First-principles data

RPBE//rev-vdW-DF2 predicts that the elementary step cyclo[CH(O)CHCH2CH2CHCH]* → cyclo[CH(O)CHCHCH2CHCH]* + H* on the Ir(100) surface has a forward barrier E_a,fwd, referenced to the adsorbed reactant of 0.48 eV.
r²SCAN+rVV10 predicts that the band of the O-H stretch of OH bonded to Al (2 modes per cell) at the reacting site before the step Al-O-H* + HfCl4 → Al-O-HfCl3* + HCl (earlier: AlMe3 monomer binds at O-H and loses Me as CH4, then H2O replaces the grafted group's Me with OH, releasing CH4 (twice)) on (101)-oriented alpha-cristobalite SiO2 with 4.9 Q3 Si-OH surface sites per nm² (simulation cell of 1.6 nm²) (remark: such values missed their lab check in r2SCAN+rVV10) has a harmonic wavenumber of the lowest mode in the band of 3880 cm⁻¹ and a highest harmonic frequency in the band of 3895 cm⁻¹.
GGA-PBEsol gives a coherent periodic TiO2/SiO2 multilayer in the anatase structure with (100)-oriented layers (P2/m symmetry, alternating blocks of 2 and 2 cation planes, mechanically free) (remark: not checked against measurements) a calculated band gap of 2.95 eV.
r²SCAN ΔSCF on HSE06 geometries gives an O atom (bonded to 1 B at 1.36 Å and 1 Si at 1.63 Å with an angle of 141°; bonded to the added B; 1.7 Å into the amorphous SiO2 from the interface) at a Si dangling bond (backed by two O and one Si) with B in place of the Si (charge 0; 1.0 Å into the amorphous SiO2 from the interface) in a stack of SiO2 on Si(110) (remark: atoms' shifts narrowly missed their lab check; one small model of the interface) a ΔE_B(O 1s) referenced to the average line position inside the a-SiO2 layer without the defect of -0.37 eV.
r²SCAN gives an excess sulfur atom in a-Ti42Si8N50 (in one cell, at the highest saddle of the easiest endless path, with nearby atoms N 2.07, Si 2.14, Ti 2.29, Ti 2.55 Å away, without zero-point energy) (remark: not checked against measurements; a cell of the glass isn't fully settled; the settled glass's own saddles weren't calculated, which makes the barrier unsure; for H in metallic glasses such barriers are mostly above the measured ones; a learned potential made the glass) a per-atom activation energy of the permeation coefficient with spin-triplet S2 gas as the reference of 0.55 eV.
r²SCAN gives an O atom (bonded to 1 In and 3 Zn; to 1 In and 2 Zn without the defect; 3.65 Å from the defect) at interstitial H (charge -1; as a hydroxyl; nearest metals Zn at 2.5 Å, In at 2.5 Å, Zn at 2.5 Å, Zn at 2.6 Å and In at 2.7 Å) in amorphous multicomponent oxide with In, Ga and Zn cations in a mole ratio of 2:1:3 (remark: such values missed their lab check; a learned potential made the glass; it may ionize in a larger cell; metals trap two of the electrons, and in HSE06 such forms are almost never as stable as charge +1) a nuclear quadrupole coupling constant C_Q of ¹⁷O of -3.05 MHz and a quadrupolar asymmetry parameter η_Q of 0.46.
r²SCAN predicts that one F atom captured by the V monovacancy in VSi2 (space group #180) (F at a site neighboring 3 Si) has a d_min(F-Si) of 1.77 Å and a distance from F to the nearest ideal V lattice site (vacant) of 1.09 Å.
r²SCAN gives W on Mo's site in a stack of monoclinic HfO2(010) between Mo(110) electrodes with 5.6 more O per nm² (interface 1, first electrode layer from the oxide, 9 molybdenum and 2 oxygen neighbours, N = 9.4×10¹³ cm⁻²) (remark: one site in one model; only its sign was checked against measurements) an electron Schottky barrier shift (positive if the effective work function rises) of -0.02 eV.
HSE06 predicts that Sc on Y's site next to a vacancy of Y in cubic Y2O3 (space group Ia-3) (in the lowest form on its migration path) (remark: a rival form or path lies close; not checked against measurements) has a V_rel (q = -3, E_F = VBM) of 6.5 Å3 and a relaxation volume for q = -3, E_F at the CBM of -7.5 Å3.
r²SCAN predicts that Ti solute occupying a host-atom site in the Σ5 (310)/[001] symmetric tilt GB of fcc Cu (uniaxial tensile strain along the GB normal at 0 K with fixed transverse dimensions, one titanium atom per 0.20 nm² of GB, bicrystal of 40 sites, 3.6 Å wide at its narrowest, 12 Å between GBs, strain measured from the undoped bicrystal's length) (remark: not fully relaxed) has a largest void radius r_void to the nearest atomic center at ε = 21% of 2.7 Å and a greatest lateral slip between neighboring atoms at 21% applied strain of 1.2 Å.
rev-vdW-DF2 gives AlH(CH3)2 adsorbed on Al-terminated RuAl(100) precovered with 2.5 Me-amd per nm² (1.61 nm² cell, Me-amd: N,N'-dimethylacetamidinate) (remark: this method missed its lab check on clean surfaces; the clean surface's cell may differ in width) an adsorption energy relative to that on the clean surface (positive = destabilized) of 0.27 eV.
r²SCAN+rVV10 gives one B atom on defective freestanding ML 1H-WS2 (single S vacancy in the top plane) (remark: r2SCAN+rVV10 missed the one such barrier measured; bonds of the sheet break open; only between two bound sites, not for getting free) an above-to-below crossing barrier from the landing site of 2.98 eV and a barrier to pass through the sheet from where it lands, from below of 1.01 eV.